Simulation summary

Task: estimate the SevenNet-0 (machine-learned potential) result for tetragonal Nb2Mo2V3CrC4 (space group I4mm).
Answer: atomic volume 11.6 Å³/atom